DFT results

crystal, space group, functional, result
strontium europium iodide SrEuI4, P2/m, r2SCAN+rVV10, hole effective mass along b 15 mₑ
TlFeS2O8, R-3, r2SCAN+U shifted to the HSE06 gap, photon energy hν at the 1 per micron onset of direct absorption 3.25 eV; computed absorption threshold measured from the band-gap energy 0.04 eV; photon energy hν at the 10 per micron onset of direct absorption 3.68 eV; α_dir(589 nm) 0.00 per μm; ideal solar cell efficiency for a 0.5 μm thick absorber with direct absorption only 2.5 %
thallium lead protactinium sulfide Tl3Pb2PaS6, C2/m, r2SCAN+rVV10, energy offset between the first and second valence bands 0.06 eV
strontium rhodium palladium antimonide Sr2Rh4PdSb3, P-4m2, r²SCAN, volume-normalized absorption cross section of a small nanosphere in water (400–700 nm) 23 μm²/μm³; volume-normalized absorption cross section of a small nanosphere in water (700–1350 nm) 6.8 μm²/μm³
barium bismuth arsenide Ba2BiAs, Cmcm, r2SCAN+rVV10, avg. Bader vol. (Ba) 30.0 Å^3; avg. Bader vol. (Bi) 47.2 Å^3; avg. Bader vol. (As) 41.7 Å^3
Co4RhIr, Immm, r²SCAN, Co 3d contribution to N(EF) in states per eV per Co atom 0.47; Rh 4d contribution to N(EF) in states per eV per Rh atom 0.40; Ir 5d contribution to N(EF) in states per eV per Ir atom 0.43
V5Ge2As, I4/mcm, r²SCAN, average V Bader charge 0.77 e; average Ge Bader charge -1.17 e; average As Bader charge -1.49 e
Mg-Co compound Mg15Co, P-6m2, r²SCAN, calculated density 2.04 g cm⁻³